Computed values

Q: What does PET-MAD-S 1.6 (machine-learned potential) give for SnPb3Ge4 (P3m1)?
A: The lowest zone-center optical phonon frequency (negative if imaginary) is 18.89 cm-1.

Task: estimate the DFT (r2SCAN) result for Ba2TaO4 (I4/mmm).
Answer: lowest zone-center optical phonon frequency (negative if imaginary) 93.67 cm-1

Task: estimate the DFT (PBEsol) result for MnCu2Ga (No. 123) (remark: not the ground state).
Answer: lowest zone-center optical phonon frequency (negative if imaginary) 157.9 cm-1

Task: estimate the DFT (r2SCAN) result for ordered Cd0.5Hg0.5S (No. 122) (+0.5% biaxial strain in the (100) plane).
Answer: lowest zone-center optical phonon frequency (negative if imaginary) 28.47 cm-1